Task: estimate the r2SCAN+rVV10 result for K2B2Se7 [C2/c] (at 600 K).
Answer: Λ_median of heat-carrying phonons 9.5 nm, median vg of heat-carrying phonons 1.5 km s⁻¹ and median relaxation time τ of the heat carriers 5.4 ps

Q: What does r2SCAN meta-GGA give for rhombohedral VCrMn₂Se₆ [No. 146] (at 300 kelvin)?
A: The Λ_median of heat-carrying phonons is 38 nm, the median vg of heat-carrying phonons is 2.3 km s⁻¹ and the median relaxation time τ of the heat carriers is 16 ps.

Q: What does r2SCAN meta-GGA give for LiScF4 [I41/a] (at 600 K)?
A: The Λ_median of heat-carrying phonons is 4.4 nm, the median vg of heat-carrying phonons is 3.1 km s⁻¹ and the median relaxation time τ of the heat carriers is 1.3 ps.

Task: estimate the r2SCAN meta-GGA result for monoclinic barium vanadium trisulfide [No. 9] (at 600 kelvin).
Answer: Λ_median of heat-carrying phonons 3.4 nm, median vg of heat-carrying phonons 1.9 km s⁻¹ and median relaxation time τ of the heat carriers 2.0 ps

Task: estimate the r2SCAN meta-GGA result for cubic PuYRb₂O₆ [No. 225] (at 300 kelvin).
Answer: Λ_median of heat-carrying phonons 30 nm, median vg of heat-carrying phonons 2.5 km s⁻¹ and median relaxation time τ of the heat carriers 12 ps

Task: estimate the r2SCAN meta-GGA result for trirutile-type magnesium ditantalate (at 300 kelvin).
Answer: Λ_median of heat-carrying phonons 22 nm, median vg of heat-carrying phonons 3.0 km s⁻¹ and median relaxation time τ of the heat carriers 7.1 ps

Q: What does r2SCAN+rVV10 give for tetragonal AlGaCaSe₄ [No. 125] (at 300 kelvin)?
A: The Λ_median of heat-carrying phonons is 21 nm, the median vg of heat-carrying phonons is 2.3 km s⁻¹ and the median relaxation time τ of the heat carriers is 8.2 ps.

Q: What does r2SCAN meta-GGA give for monoclinic strontium metatantalate [No. 12] (at 300 kelvin)?
A: The Λ_median of heat-carrying phonons is 36 nm, the median vg of heat-carrying phonons is 2.4 km s⁻¹ and the median relaxation time τ of the heat carriers is 14 ps.

Q: What does r2SCAN meta-GGA give for chalcopyrite AlGaAs₂ [No. 122] (at 600 kelvin)?
A: The Λ_median of heat-carrying phonons is 180 nm, the median vg of heat-carrying phonons is 2.8 km s⁻¹ and the median relaxation time τ of the heat carriers is 65 ps.

Q: What does r2SCAN+U give for monoclinic lithium chromium diphosphate [No. 4] (at 300 kelvin)?
A: The Λ_median of heat-carrying phonons is 76 nm, the median vg of heat-carrying phonons is 3.8 km s⁻¹ and the median relaxation time τ of the heat carriers is 15 ps.

Q: What does r2SCAN meta-GGA give for orthorhombic mercury hydroxyfluoride [No. 19] (at 300 kelvin)?
A: The Λ_median of heat-carrying phonons is 11 nm, the median vg of heat-carrying phonons is 1.7 km s⁻¹ and the median relaxation time τ of the heat carriers is 8.6 ps.

Task: estimate the r2SCAN meta-GGA result for Ti2Ni2SnSb [I-42d] (at 300 K).
Answer: Λ_median of heat-carrying phonons 66 nm, median vg of heat-carrying phonons 2.9 km s⁻¹ and median relaxation time τ of the heat carriers 23 ps

Task: estimate the r2SCAN meta-GGA result for paramelaconite (Cu₄O₃) (at 300 kelvin).
Answer: Λ_median of heat-carrying phonons 51 nm, median vg of heat-carrying phonons 2.1 km s⁻¹ and median relaxation time τ of the heat carriers 20 ps

Task: estimate the r2SCAN meta-GGA result for Cu2MnGaSe4 [I-4] (at 300 K).
Answer: Λ_median of heat-carrying phonons 160 nm, median vg of heat-carrying phonons 2.1 km s⁻¹ and median relaxation time τ of the heat carriers 75 ps

Task: estimate the r2SCAN+rVV10 result for orthorhombic niobium oxide trifluoride [No. 63] (at 300 kelvin).
Answer: Λ_median of heat-carrying phonons 6.4 nm, median vg of heat-carrying phonons 4.3 km s⁻¹ and median relaxation time τ of the heat carriers 1.4 ps

Q: What does r2SCAN meta-GGA give for Ca2MgO3 [P-3m1] (at 300 K)?
A: The Λ_median of heat-carrying phonons is 15 nm, the median vg of heat-carrying phonons is 4.5 km s⁻¹ and the median relaxation time τ of the heat carriers is 3.1 ps.